Calculated properties

| Formula | Space group | System | Method | Remark | Result |
|---|---|---|---|---|---|
| amorphous oxide with a metal composition of In:Ga:Zn = 5:1:3 | - | O atom (bonded to 3 In; 3.03 Å from the defect) at an O vacancy holding one H (charge +1; as H on metal; the missing O was bonded to 3 In and 1 Zn; nearest metals In at 2.0 Å, In at 2.4 Å, In at 2.5 Å, Zn at 2.9 Å and In at 3.4 Å) | LAK on r2SCAN geometries | such values missed their lab check; a learned potential made the glass; the structure isn't a minimum in HSE06 | nuclear quadrupole coupling constant C_Q of ¹⁷O 4.34 MHz |
| β-gallium sesquioxide | C2/m | S_O, lowest-energy structure taken separately for each charge | DD-r2SCAN | not checked against measurements | V_rel (q = 0) 11.1 Å^3; dE_f/dε for biaxial strain in the (001) plane, tension positive, q = 0 -124 meV/%; ∂E_form/∂ε for [100] uniaxial loading with free lateral relaxation, tensile strain positive, charge 0 -6 meV/% |
| neutral Co atom interacting with a neutral Sr atom in vacuum | - | lowest state found, V(r)/(Z_1Z_2e²/4πε_0r) | scalar-relativistic r2SCAN | not checked against measurements; r2SCAN's free Co atom has a configuration that isn't the lowest in CCSD(T) | screening function at r = 1.5 Å 0.000702; screening function at r = 1.6 Å 0.000396; screening function at r = 1.8 Å 0.000114; screening function at r = 2 Å -5.9e-05; screening function at r = 2.2 Å -0.000124 |
| the aqueous reaction CH3C(O)OOH + SiH2(OH)(SiH2SiH3) → CH3COOH + SiH2(OH)(OSiH2SiH3) | - | undissociated molecules at 1 mol/L in pure water, no explicit solvent | ωB97M-V/SMD//B3LYP-D4 | checked against only a few measurements | ΔG at 25 °C -526.7 kJ mol⁻¹; reaction energy (electronic, no ZPE or thermal corrections) -535.6 kJ mol⁻¹ |
| gaseous RhOF2 | - | name: difluorooxorhodium | r2SCAN-D4//ωB97X-D3(BJ) | not checked against measurements; the double hybrid and the other functionals disagree | anion vertical detachment energy 3.54 eV |
| Al(CH2CHCH2)(C2H5)2 on the mixed aluminum/iridium-terminated IrAl (110) surface | - | - | optB88-vdW//rev-vdW-DF2 | the same calculation in rev-vdW-DF2 missed its lab check | Ead (negative = bound) -2.77 eV; reaction energy of formation from solid aluminum, gaseous CH4 and gaseous H2 3.16 eV |
| TaI2 adsorbed on Si-terminated TaSi2(10-12) | - | - | rev-vdW-DF2 | the surface itself rearranges | net QTAIM charge on the adsorbate -0.06 e; adsorption-induced work function shift Δφ for a surface area of 1.53 nm² per adsorbate -0.30 eV; wavenumber of the stiffest harmonic adsorbate mode 173 cm⁻¹ |
| Y-doped polar orthorhombic HfO2 (Pca2₁) with Y on 6.25% of cation sites, compensating vacancies on 1.56% of O sites, and the dopants filling adjacent cation planes normal to b in turn | - | stress-free Hf30Y2O63 supercell, uniform polarization switching with interchange of the polar and nonpolar layers | r²SCAN | the same calculation in r2SCAN+rVV10 missed its lab check; another path to the same state is lower; real films switch at far lower fields | intrinsic coercive field for forward switching, from the steepest slope of the energy path 16.1 MV/cm; intrinsic coercive field from max. dE/dP along the path, backward switching 13.8 MV/cm |
| β-Si3N4(0001) with no adsorbed species | - | band of the rock of CH3 bonded to C (mixed with the rock of CH2 bonded to C and N; the 4th highest in wavenumber of 4 such; one mode per cell) at the reacting site after the step Hf(NEtMe)4 → Hf(NEtMe)3* + NEtMe*, 1.5 nm² supercell | r2SCAN+rVV10 | the product may have lower forms | share of the assigned vibration in the band 47 % |
| CuAu-I GaAlAs2 | - | Ag_Al, ordered alloy, chemical potentials referenced to the elemental phases | HSE06 | not checked against measurements | midgap formation energy 2.77 eV; q minimizing the formation energy E_f(q) at EF = Eg/2 above the VBM -2 e; defect formation energy ΔHD,q (q = +1, EF = EV) 3.26 eV; defect formation energy ΔHD,q (q = 0, EF = EV) 3.29 eV; defect formation energy ΔHD,q (q = -1, EF = EV) 3.77 eV; defect formation energy ΔHD,q (q = -2, EF = EV) 4.62 eV |
| β-moly disilicide | P6222 | P_i, atoms exchanged with reservoirs of the pure elements | r2SCAN with HSE06 band edges | an unsure finite-size correction; a lower state may be missing; not checked against measurements | midgap formation energy 7.14 eV; q minimizing the formation energy E_f(q) at EF = Eg/2 above the VBM -1 e |
| TaCl5 adsorbed on amorphous SiO2 with 4.1 OH per nm² | - | coverage 0.69 per nm², intact | r2SCAN+rVV10 | this method missed its lab check; one small patch, and a learned potential made the glass; the surface is metastable, as it has a lower form | energy of adsorption, negative when adsorption is favorable -1.22 eV |
| elementary step Mo(CH2CHCH2)* + O* → Mo(CH2CHCH)* + OH* on Mo(110) | - | - | RPBE//rev-vdW-DF2 | - | activation energy Ea (reference: reactants adsorbed separately) 1.27 eV |
| surface reaction SiH2CH3_ads → SiHCH3_ads + H_ads on single-crystal Ni(111) | - | - | harmonic transition-state theory on r2SCAN+rVV10//rev-vdW-DF2 | the same calculation in rev-vdW-DF2 missed its lab check on barriers | log10 of the forward rate constant in s⁻¹ at 200 °C 12.7; log10 of the forward rate constant in s⁻¹ at 300 °C 12.7; log10 of the forward rate constant in s⁻¹ at 400 °C 12.8; base-10 logarithm of the per-site reverse rate constant in s⁻¹ at 300 °C and unit coverages 10.8 |
| gas-phase dissociative attachment (e + ScO(OH) → OH⁻ + ScO) | - | - | ωB97M-V//ωB97X-D3(BJ) | not checked against measurements | thermochemical reaction threshold ΔE(0 K) 3.08 eV |
| substitutional Ru atom in the top layer of Rh(110) | - | - | rev-vdW-DF2 | - | height of Ru relative to the top atomic plane of the clean surface -0.06 Å; off-centre displacement of the ruthenium atom 0.06 Å; nearest Ru–Rh separation 2.54 Å; AIM atomic charge q_Ru 0.16 e; largest shift in a host atom's position 0.04 Å |
| an extra La atom in hydrogenated amorphous silicon carbide (SiC:H) with 42% H | - | mean over cells' lowest sites | PBEsol on r2SCAN geometries | not checked against measurements; the glass is a bond-switching model; charge or spin leaves the guest in some cells | transition level ε(+/0) measured from the VBM 1.89 eV |
| neutral Se atom interacting with a neutral Cs atom in vacuum | - | zero of energy at infinitely separated atoms, lowest electronic state obtained | scalar-relativistic ωB97M-V | not checked against measurements | interaction energy ΔE_int at 0.7 Å 919.9 eV; interaction energy ΔE_int at 0.8 Å 560.0 eV; interaction energy ΔE_int at 0.9 Å 352.4 eV; interaction energy ΔE_int at 1 Å 231.5 eV; interaction energy ΔE_int at 1.1 Å 156.9 eV; interaction energy ΔE_int at 1.2 Å 107.9 eV |
| gaseous GeH2Me2 | - | name: dimethylgermane | B2GP-PLYP-D3(BJ)//ωB97X-D3(BJ) | not checked against measurements | vertical ionization potential 10.68 eV; first adiabatic ionization energy 9.58 eV |
| amorphous gallium zinc oxide with an atomic Ga:Zn ratio of 5:1 | - | O atom (bonded to 2 Ga and 1 Zn; 3.12 Å from the defect) at interstitial H (charge -1; as H on metal; nearest metals Zn at 1.7 Å, Ga at 1.7 Å, Zn at 3.1 Å, Ga at 3.2 Å and Zn at 3.2 Å) | r²SCAN | such values missed their lab check; a learned potential made the glass; usually not the lowest form at this charge; includes a lasting rearrangement of the glass | nuclear quadrupole coupling constant C_Q of ¹⁷O 5.64 MHz; asymmetry parameter η of the electric field gradient tensor 0.35 |
| mono-H-terminated Si(100)-(2×1) (one H bonded to each dimer atom) | - | etch step (*Si)2Si(OH)2 + H2O(g) → (*Si)Si(OH)3 + *SiH (H2O breaking the Si-Si back bond; once the site has reacted with 1 H2O), surface unit cell of 1.18 nm² | RPBE//r2SCAN+rVV10 | r2SCAN+rVV10 missed its lab check on barriers | intrinsic barrier from the adsorbed state 1.51 eV; ΔETS (relative to the separated reactants) 1.32 eV; activation energy of the reverse reaction 1.62 eV |
| outward migration of hydrogen at Pd(100) | - | 1.6 × 10¹⁴ H atoms/cm², migration from the most favorable site 2.15–4.3 Å deep to the most favorable one no deeper than 2.15 Å | RPBE on rescaled rev-vdW-DF2 geometries | - | overall activation barrier Ea (not ZPE-corrected) 0.11 eV |
| monoclinic ZrO2 | P21/c | interstitial N, charge -1, at a 3-fold site of O, C1 symmetry | PBEsol at r2SCAN's lattice | the structure may be metastable in r2SCAN | N–O bond length at the defect 1.474 Å |
| additional C atom in a-Ta4N5 | - | in one cell, at the highest saddle of the easiest endless path, with nearby atoms N 1.44, Ta 2.03, Ta 2.16, Ta 2.26, Ta 2.44 Å away, without zero-point energy | PBEsol on rescaled r2SCAN geometries | not checked against measurements; the glass itself settled at a site, which makes this unsure; for H in metallic glasses such barriers are mostly above the measured ones; a learned potential made the glass | activation barrier for diffusion 2.44 eV |